DFT results

Crystal  Symmetry  Theory  Remark  Result
Fm-3m InTe(110) on Ia-3d Y3Al5O12(110)  -  r2SCAN+rVV10 with HSE06 band edges  this method failed a lab check: a barrier's change between two metals on one substrate  barrier height Φ_Bn 2.65 eV; barrier height Φ_Bp 3.60 eV
Ca2Pd3O8  R-3m  r2SCAN  -  volume per atom 12.9 Å³ per atom
Ti2O(01-11) (P-3m1) covered by Pd(100) (Fm-3m)  -  r2SCAN+rVV10  -  interface separation energy 4.32 J/m²; d_min (film–substrate) 2.34 angstrom; contact potential difference Φ(Pd) − Φ(Ti2O) 1.55 eV
RbTbS2(10-14) (R-3m) covered by TiN(100) (Fm-3m)  -  r2SCAN+rVV10  this method failed a lab check: work of separation  interface separation energy 0.736 J/m²